Calculated properties

LuAlTa2O8 (Imm2) by MS2 (remark: doubtful: it includes the strain energy of another functional's geometry) => formation energy -3.0 eV per atom
BaSrNF (R3m, no. 160) by r2SCAN meta-GGA (remark: doubtful) => electron effective mass 0.38 electron masses
TaTiN2 (P31m, no. 157) by BEEF-vdW => volume 11 Å³ per atom
Hg3ZnSe2Te2 (Amm2, no. 38), on the lattice of Cd3ZnSe2Te2 by HISS => computed band gap 0.5 eV
InGa4PAs4 (R3m, no. 160) by DD-RSH-CAM => computed smallest direct gap 0.896 eV
Nb4W (P-1) by HSE12s => density of states within about 0.4 eV of the Fermi level 0.990 states/eV per atom
RbHS (Cmcm, no. 63), +2% biaxial strain in the (001) plane by DFT-LDA => energy relative to the unstrained cell 1.245 meV/atom, mean in-plane stress, positive in tension 0.477 GPa
CuZr2N (R3m, no. 160) by DFT (PBEsol) => elastic constant C13 97.75 GPa, elastic constant C33 223.5 GPa, elastic constant C44 27.80 GPa, Drude plasma energy (mean over directions) 2.655 eV, Drude plasma energy (in the basal plane) 2.876 eV, Drude plasma energy (along c) 2.148 eV
Al5P3Se3 (Pmm2, no. 25) by DFT (PBEsol) => formation energy -0.7 eV per atom
Mo6AlGe (Pm-3, no. 200) by sX-LDA => computed band gap 0.0 eV
W2Mo2Si5Ge3 (I4mm, no. 107) by HSE06 hybrid DFT => density of states within about 0.4 eV of the Fermi level 0.078 states/eV per atom, energy of mixing from WMoGe4 and WMoSi4 in the P4/mmm structure 20.54 meV/atom
LiAg2Al3O6 (C2/m, no. 12) by r2SCAN meta-GGA (remark: without LO-TO splitting) => highest zone-center phonon 735 cm⁻¹
Nb2ZrTiN4 (P3m1, no. 156), on the lattice of Hf2ZrTiN4 by r2SCAN meta-GGA => mean distance to the nearest neighbour 2.215 Å, mean distance from the Nb site to its 6 nearest neighbours 2.242 Å
Nb2Pd (Fmmm, no. 69) by r2SCAN+rVV10 => volume 17 Å³ per atom
CuAt (F-43m, no. 216) by r2SCAN meta-GGA => formation energy -0.2 eV per atom
RbTaF6 (Fm-3m, no. 225), +2% uniaxial strain along [111] by r2SCANh => computed band gap 8.3 eV
AgCuTl2S4 (I-42m, no. 121), +3.6% biaxial strain in the (001) plane, other dimensions held by r2SCAN meta-GGA => mean distance to the nearest neighbour 2.448 Å, shortest distance from Tl to its first shell of neighbours 2.649 Å, longest distance from Tl to its first shell of neighbours 2.649 Å
Ga2SSe2 (Imm2, no. 44) by DFT-LDA => computed smallest direct gap 1.268 eV
CeCuGe (P63/mmc, no. 194), -1.6% biaxial strain in the (0001) plane by r2SCAN meta-GGA => lowest optical phonon at the zone centre (negative if imaginary) 66.84 cm⁻¹
FeGa2Si (P63/mmc, no. 194), -3.6% biaxial strain in the (0001) plane, other dimensions held by r2SCAN+rVV10+SOC => density of states within about 0.2 eV of the Fermi level 0.340 states/eV per atom, energy relative to the unstrained cell 51.86 meV/atom, mean in-plane stress, positive in tension -19.11 GPa
LaY2Cu (P4mm) by r2SCAN meta-GGA => density of states within about 0.2 eV of the Fermi level 1.462 states/eV per atom
Ba5SrS2Se4 (C2/m, no. 12) by HSE06 hybrid DFT => energy of mixing from Ba3SSe2 and Sr3SSe2 in the P-3m1 structure 7.072 meV/atom
ScY2AlN4 (R-3m) by r2SCAN meta-GGA => electron effective mass 0.29 electron masses
TaAuCuZn (F-43m, no. 216) by rMS-RPBEl => formation energy 0.0 eV per atom